LAK on r2SCAN geometries run on amorphous oxide of Ga and Zn in the atomic ratio 1:5, Ga atom (neighbours O at 1.83, 1.86, 1.86 and 1.89 Å; nearest metal Zn at 2.91 Å; 5.05 Å from the defect) at an O vacancy (charge +1; the missing O was bonded to 4 Zn; nearest metals Zn at 1.8 Å, Zn at 2.3 Å, Zn at 2.5 Å, Zn at 2.7 Å and Zn at 3.1 Å) (remark: a learned potential made the glass; it may ionize in a larger cell; this form is never the stable one in HSE06) finished: net s spin on the atom (in its PAW sphere) = 0.004 electrons, net p spin on the atom (in its PAW sphere) = 0.004 electrons, net d spin on the atom (in its PAW sphere) = 0.001 electrons
r2SCAN meta-GGA run on amorphous oxide of In and Zn in the atomic ratio 2:1, O atom (neighbours Zn at 1.95 Å (which has 4 O), In at 2.10 Å (6 O), In at 2.14 Å (6 O); H at 2.27 Å; 2.27 Å from the defect) at interstitial H (charge 0; as H on metal; nearest metals Zn at 1.8 Å, Zn at 1.9 Å, Zn at 2.4 Å, In at 2.6 Å and In at 2.9 Å) (remark: a learned potential made the glass; the structure isn't a minimum in HSE06; this form is never the stable one in HSE06) finished: net s spin on the atom (in its PAW sphere) = 0.005 electrons, net p spin on the atom (in its PAW sphere) = 0.156 electrons
r2SCAN meta-GGA run on InGaZnO4 in the amorphous state, Zn atom (neighbours O at 1.87, 1.99 and 2.07 Å; H at 1.72 Å; nearest metal Ga at 2.95 Å; 1.72 Å from the defect) at an O vacancy holding one H (charge 0; as H on metal; the missing O was bonded to 1 Ga and 2 Zn; nearest metals Ga at 1.7 Å, Zn at 2.1 Å, In at 2.6 Å, Zn at 3.0 Å and Zn at 3.4 Å) (remark: a learned potential made the glass; this form is never the stable one in HSE06) finished: net s spin on the atom (in its PAW sphere) = 0.004 electrons, net p spin on the atom (in its PAW sphere) = 0.005 electrons, net d spin on the atom (in its PAW sphere) = 0.002 electrons
r2SCAN meta-GGA run on a-In–Ga–Zn–O with cation ratio In:Ga:Zn = 4:2:3, In atom (neighbours O at 2.07, 2.08, 2.11 and 2.21 Å; nearest metal In at 2.99 Å; 2.19 Å from the defect) at an O vacancy holding one H (charge 0; as H on metal; the missing O was bonded to 2 In and 1 Zn; nearest metals In at 1.8 Å, Zn at 2.0 Å, In at 2.2 Å, In at 3.5 Å and Ga at 3.5 Å) (remark: a learned potential made the glass; it may ionize in a larger cell; this form is never the stable one in HSE06) finished: net s spin on the atom (in its PAW sphere) = 0.042 electrons, net p spin on the atom (in its PAW sphere) = 0.034 electrons, net d spin on the atom (in its PAW sphere) = 0.007 electrons
HSE06 on r2SCAN geometries run on amorphous In-Ga-Zn oxide (In:Ga:Zn = 1:3:6), Zn atom (neighbours O at 1.92, 1.95 and 2.00 Å; nearest metal Zn at 2.93 Å; 1.85 Å from the defect) at an O vacancy (charge +1; the missing O was bonded to 1 Ga and 3 Zn; nearest metals Ga at 1.8 Å, Zn at 1.9 Å, Zn at 2.1 Å, Zn at 2.6 Å and Zn at 3.3 Å) (remark: a learned potential made the glass; this form is never the stable one in HSE06) finished: net s spin on the atom (in its PAW sphere) = 0.032 electrons, net p spin on the atom (in its PAW sphere) = 0.039 electrons, net d spin on the atom (in its PAW sphere) = 0.009 electrons
r2SCAN meta-GGA run on amorphous oxide of Ga and Zn in the atomic ratio 1:1, Ga atom (neighbours O at 1.87, 1.91, 1.93, 2.06 and 2.11 Å; nearest metal Zn at 2.91 Å; 2.4 Å from the defect) at an O vacancy holding one H (charge 0; as H on metal; the missing O was bonded to 2 Ga and 2 Zn; nearest metals Zn at 1.9 Å, Zn at 2.0 Å, Ga at 2.4 Å, Ga at 2.4 Å and Zn at 3.1 Å) (remark: a learned potential made the glass; this form is never the stable one in HSE06) finished: net s spin on the atom (in its PAW sphere) = 0.003 electrons, net p spin on the atom (in its PAW sphere) = 0.004 electrons, net d spin on the atom (in its PAW sphere) = 0.004 electrons
LAK on r2SCAN geometries run on amorphous Ga-Zn oxide (Ga:Zn = 2:1), Ga atom (neighbours O at 1.84, 1.90 and 1.91 Å; nearest metal Ga at 2.82 Å; 1.92 Å from the defect) with the most spin in its sphere at an O vacancy holding one H (charge 0; as H on metal; the missing O was bonded to 3 Ga; nearest metals Ga at 1.7 Å, Ga at 1.9 Å, Ga at 2.2 Å, Zn at 3.1 Å and Ga at 3.1 Å) (remark: a learned potential made the glass; this form is never the stable one in HSE06) finished: net s spin on the atom (in its PAW sphere) = 0.130 electrons, net p spin on the atom (in its PAW sphere) = 0.108 electrons, net d spin on the atom (in its PAW sphere) = 0.004 electrons
r2SCAN meta-GGA run on a-In–Ga–Zn–O with cation ratio In:Ga:Zn = 2:1:2, O atom (neighbours Zn at 1.93 Å (which has 3 O), In at 2.04 Å (5 O), In at 2.09 Å (5 O); 3.02 Å from the defect) at an O vacancy (charge +1; the missing O was bonded to 1 In and 3 Zn; nearest metals Zn at 1.5 Å, Zn at 2.1 Å, In at 2.5 Å, Zn at 3.5 Å and Ga at 3.6 Å) (remark: a learned potential made the glass; it may ionize in a larger cell; this form is never the stable one in HSE06) finished: net s spin on the atom (in its PAW sphere) = 0.003 electrons, net p spin on the atom (in its PAW sphere) = 0.035 electrons
r2SCAN meta-GGA run on a-In–Ga–Zn–O with cation ratio In:Ga:Zn = 3:1:2, O atom (neighbours Zn at 1.95 Å (which has 3 O), In at 2.17 Å (6 O), In at 2.20 Å (6 O), In at 2.23 Å (6 O); 2.58 Å from the defect) at interstitial H (charge 0; as H on metal; nearest metals Zn at 1.7 Å, Zn at 1.8 Å, Zn at 3.0 Å, In at 3.6 Å and In at 3.7 Å) (remark: a learned potential made the glass; the structure isn't a minimum in HSE06; this form is never the stable one in HSE06) finished: net s spin on the atom (in its PAW sphere) = 0.003 electrons, net p spin on the atom (in its PAW sphere) = 0.100 electrons
HSE06 on r2SCAN geometries run on amorphous oxide of In and Ga in the atomic ratio 2:1, In atom (neighbours O at 2.12, 2.18, 2.23, 2.24 and 2.32 Å; nearest metal Ga at 3.39 Å; 2.28 Å from the defect) at an O vacancy (charge +1; the missing O was bonded to 1 In and 2 Ga; nearest metals Ga at 1.8 Å, Ga at 2.1 Å, In at 2.3 Å, In at 3.1 Å and In at 3.5 Å) (remark: a learned potential made the glass; it may ionize in a larger cell; this form is never the stable one in HSE06) finished: net s spin on the atom (in its PAW sphere) = 0.033 electrons, net p spin on the atom (in its PAW sphere) = 0.015 electrons, net d spin on the atom (in its PAW sphere) = 0.005 electrons
r2SCAN meta-GGA run on amorphous oxide of Ga and Zn in the atomic ratio 5:1, Ga atom (neighbours O at 1.84, 1.86, 1.86 and 1.87 Å; nearest metal Zn at 2.82 Å; 5.17 Å from the defect) at an O vacancy holding one H (charge 0; as H on metal; the missing O was bonded to 3 Ga; nearest metals Ga at 1.7 Å, Ga at 2.2 Å, Ga at 2.4 Å, Ga at 3.1 Å and Zn at 3.5 Å) (remark: a learned potential made the glass; this form is never the stable one in HSE06) finished: net s spin on the atom (in its PAW sphere) = 0.006 electrons, net p spin on the atom (in its PAW sphere) = 0.004 electrons, net d spin on the atom (in its PAW sphere) = 0.001 electrons
LAK on r2SCAN geometries run on a-In–Ga–Zn–O with cation ratio In:Ga:Zn = 1:1:2, Zn atom (neighbours O at 1.88, 1.88, 2.00 and 2.30 Å; H at 1.72 Å; nearest metal In at 3.16 Å; 1.72 Å from the defect) at interstitial H (charge 0; as H on metal; nearest metals Zn at 1.7 Å, In at 1.8 Å, Zn at 2.7 Å, Ga at 3.3 Å and In at 3.4 Å) (remark: a learned potential made the glass; the structure isn't a minimum in HSE06; this form is never the stable one in HSE06) finished: net s spin on the atom (in its PAW sphere) = -0.008 electrons, net p spin on the atom (in its PAW sphere) = -0.006 electrons, net d spin on the atom (in its PAW sphere) = 0.091 electrons